rock-salt CdTe (space group #225) by r2SCAN-L => electronic density of states near the Fermi level (within about 0.4 eV) 0.447 states/eV per atom
Sc-Cu compound Sc<sub>3</sub>Cu<sub>2</sub> (space group #164) by r2SCAN+SOC => electronic density of states near the Fermi level (within about 0.4 eV) 0.837 states/eV per atom
Cd-Hf-Pd compound CdHfPd<sub>2</sub> (space group #225) by hybrid DFT (HSE06) => electronic density of states near the Fermi level (within about 0.4 eV) 0.466 states/eV per atom
Hf-Zr-Al compound HfZrAl (space group #38), superlattice, 1/1 stacking by DFT (r2SCAN) => electronic density of states near the Fermi level (within about 0.4 eV) 0.791 states/eV per atom